AgSCO3F3 (R-3), sheet, 2 layers | PBEsol+D3(BJ) | electron affinity: 3.5 eV
(112̄0) Ni₄PdCo surface (P3m1, no. 156), 3.8 Å thick layer | HSEsol (remark: doubtful: the run may have ended in a false, metastable or unconverged electronic or spin state) | magnetic moment: 1.0 μB/atom